Computed values

1. La0.5Bi0.5GaO3/YScO3 on La0.5Bi0.5GaO3(001): a dielectric-dependent hybrid+SOC ΔEv (first layer relative to the second layer) 0.674 eV, theoretical energy gap of the first layer 4.082 eV, theoretical energy gap of the second layer 6.870 eV
2. β-(Al0.125Ga0.875)2O3/β-Al0.75In0.25GaO3 heterojunction (substrate: β-Ga2O3(001)): a dielectric-dependent hybrid+SOC (remark: this method failed a lab check: barrier for holes) ΔEv (first layer relative to the second layer) 0.010 eV
3. Ge/AlGaAs (Al content 93.75%) heterojunction (substrate: Ge(110)): HSE06+SOC ΔEv (first layer relative to the second layer) 1.205 eV, theoretical energy gap of the first layer 0.716 eV, theoretical energy gap of the second layer 1.963 eV
4. KTa0.75Nb0.25O3/LaScO3 heterojunction (substrate: LaScO3(001)): a dielectric-dependent hybrid+SOC ΔEv (first layer relative to the second layer) 0.152 eV, theoretical energy gap of the first layer 3.325 eV, theoretical energy gap of the second layer 6.168 eV
5. KTaO3/BaTi0.75Ge0.25O3 heterojunction (substrate: SrTiO3(001)): a dielectric-dependent hybrid+SOC ΔEv (first layer relative to the second layer) -0.572 eV, theoretical energy gap of the first layer 3.854 eV, theoretical energy gap of the second layer 3.415 eV
6. KTaO3/LaScO3 heterojunction (substrate: YLuO3(001)): a dielectric-dependent hybrid+SOC ΔEv (first layer relative to the second layer) 0.085 eV, theoretical energy gap of the first layer 3.610 eV, theoretical energy gap of the second layer 6.153 eV
7. Sr0.5Pb0.5SnO3/LaAl0.5Sc0.5O3 on PrScO3(001): a dielectric-dependent hybrid+SOC ΔEv (first layer relative to the second layer) 0.463 eV, theoretical energy gap of the first layer 3.325 eV, theoretical energy gap of the second layer 6.203 eV
8. Ge/AlAsP (P content 25%) heterojunction (substrate: GaAs(110)): HSE06+SOC ΔEv (first layer relative to the second layer) 1.342 eV, theoretical energy gap of the first layer 0.711 eV, theoretical energy gap of the second layer 1.982 eV
9. InP/Hg0.25Cd0.75S0.9375Se0.0625 heterojunction (substrate: InP(110)): HSE06+SOC ΔEv (first layer relative to the second layer) 0.598 eV, theoretical energy gap of the first layer 1.384 eV, theoretical energy gap of the second layer 1.554 eV
10. SrSnO3/SrHfO3 heterojunction (substrate: LaInO3(001)): a dielectric-dependent hybrid+SOC ΔEv (first layer relative to the second layer) -0.081 eV, theoretical energy gap of the first layer 3.935 eV, theoretical energy gap of the second layer 6.386 eV
11. SrHfO3/LaInO3 heterojunction (substrate: SrHfO3(001)): a dielectric-dependent hybrid+SOC ΔEv (first layer relative to the second layer) -0.635 eV, theoretical energy gap of the first layer 6.437 eV, theoretical energy gap of the second layer 4.844 eV
12. Y0.5Bi0.5AlO3/BiAlO3 heterojunction (substrate: BiAlO3(001)): a dielectric-dependent hybrid+SOC ΔEv (first layer relative to the second layer) -0.101 eV, theoretical energy gap of the first layer 4.252 eV, theoretical energy gap of the second layer 2.973 eV
13. PbHf0.5Sn0.5O3/PbHfO3 on La0.5Bi0.5InO3(001): a dielectric-dependent hybrid+SOC ΔEv (first layer relative to the second layer) -0.156 eV, theoretical energy gap of the first layer 3.432 eV, theoretical energy gap of the second layer 3.478 eV
14. In0.25Ga0.75P/Ge on Ge(110): HSE06+SOC ΔEv (first layer relative to the second layer) -0.956 eV, theoretical energy gap of the first layer 1.904 eV, theoretical energy gap of the second layer 0.716 eV
15. PbHfO3/BaSnO3 heterojunction (substrate: PbHfO3(001)): a dielectric-dependent hybrid+SOC ΔEv (first layer relative to the second layer) 1.164 eV, theoretical energy gap of the first layer 3.484 eV, theoretical energy gap of the second layer 3.130 eV
16. PbHf0.5Sn0.5O3/Sr0.5Pb0.5HfO3 heterojunction (substrate: BaTiO3(001)): a dielectric-dependent hybrid+SOC ΔEv (first layer relative to the second layer) -0.060 eV, theoretical energy gap of the first layer 3.176 eV, theoretical energy gap of the second layer 3.886 eV
17. ZnMgSe (Zn content 68.75%)/AlAs heterojunction (substrate: GaAs(110)): HSE06+SOC ΔEv (first layer relative to the second layer) -0.754 eV, theoretical energy gap of the first layer 2.597 eV, theoretical energy gap of the second layer 1.969 eV
18. SrSn0.75Ti0.25O3/K0.5Na0.5TaO3 on BaTiO3(001): a dielectric-dependent hybrid+SOC ΔEv (first layer relative to the second layer) -0.215 eV, theoretical energy gap of the first layer 5.226 eV, theoretical energy gap of the second layer 3.848 eV
19. In0.125Al0.5Ga0.375N/AlGaN (Al content 12.5%) heterojunction (substrate: GaN(0001)): HSE06+SOC (remark: this method failed a lab check: barrier for holes) ΔEv (first layer relative to the second layer) -0.012 eV
20. BaTiO3/PbTiO3 heterojunction (substrate: LaAl0.75In0.25O3(001)): a dielectric-dependent hybrid+SOC ΔEv (first layer relative to the second layer) -0.926 eV, theoretical energy gap of the first layer 3.198 eV, theoretical energy gap of the second layer 2.336 eV
21. KTaO3/KTa0.25Sb0.75O3 heterojunction (substrate: KTaO3(001)): a dielectric-dependent hybrid+SOC ΔEv (first layer relative to the second layer) 0.233 eV, theoretical energy gap of the first layer 3.775 eV, theoretical energy gap of the second layer 2.982 eV
22. Ba0.5Ca0.5HfO3/BiScO3 on LaInO3(001): a dielectric-dependent hybrid+SOC ΔEv (first layer relative to the second layer) -1.139 eV, theoretical energy gap of the first layer 6.078 eV, theoretical energy gap of the second layer 3.423 eV
23. LaAl0.75Y0.25O3/YGa0.5In0.5O3 heterojunction (substrate: YGa0.5In0.5O3(001)): a dielectric-dependent hybrid+SOC ΔEv (first layer relative to the second layer) 0.001 eV, theoretical energy gap of the first layer 6.408 eV, theoretical energy gap of the second layer 5.534 eV
24. β-(Al0.125Ga0.875)2O3/β-(Al0.375Ga0.625)2O3 heterojunction (substrate: β-(Al0.375Ga0.625)2O3(010)): a dielectric-dependent hybrid+SOC (remark: this method failed a lab check: barrier for holes) ΔEv (first layer relative to the second layer) -0.008 eV
25. KTaO3/NaNbO3 heterojunction (substrate: NaNbO3(001)): a dielectric-dependent hybrid+SOC ΔEv (first layer relative to the second layer) -0.057 eV, theoretical energy gap of the first layer 3.868 eV, theoretical energy gap of the second layer 3.531 eV
26. Ge/Hg0.4375Zn0.5625S0.875Se0.125 heterojunction (substrate: GaAs(110)): HSE06+SOC ΔEv (first layer relative to the second layer) 1.506 eV, theoretical energy gap of the first layer 0.711 eV, theoretical energy gap of the second layer 1.615 eV
27. β-(Al0.25Ga0.75)2O3/β-Al0.5In0.5GaO3 heterojunction (substrate: β-Ga2O3(001)): a dielectric-dependent hybrid+SOC (remark: this method failed a lab check: barrier for holes) ΔEv (first layer relative to the second layer) -0.167 eV
28. La0.5Y0.5Al0.5In0.5O3/LaAl0.75Y0.25O3 heterojunction (substrate: SrTiO3(001)): a dielectric-dependent hybrid+SOC ΔEv (first layer relative to the second layer) -0.162 eV, theoretical energy gap of the first layer 6.322 eV, theoretical energy gap of the second layer 6.404 eV
29. La0.5Y0.5LuO3/BaHf0.5Ti0.5O3 heterojunction (substrate: BaHf0.5Ti0.5O3(001)): a dielectric-dependent hybrid+SOC ΔEv (first layer relative to the second layer) 0.598 eV, theoretical energy gap of the first layer 6.430 eV, theoretical energy gap of the second layer 4.217 eV
30. InAs/Hg0.3125Zn0.6875Se0.75Te0.25 heterojunction (substrate: Cd0.0625Mg0.9375Se(110)): HSE06+SOC ΔEv (first layer relative to the second layer) 0.428 eV, theoretical energy gap of the first layer 0.372 eV, theoretical energy gap of the second layer 0.986 eV
31. PbZr0.25Sn0.75O3/BaZrO3 heterojunction (substrate: BaSn0.75Ti0.25O3(001)): a dielectric-dependent hybrid+SOC ΔEv (first layer relative to the second layer) 0.803 eV, theoretical energy gap of the first layer 3.689 eV, theoretical energy gap of the second layer 5.294 eV
32. β-(Al0.375Ga0.625)2O3/β-AlGaO3 heterojunction (substrate: β-Ga2O3(010)): a dielectric-dependent hybrid+SOC (remark: this method failed a lab check: barrier for holes) ΔEv (first layer relative to the second layer) 0.017 eV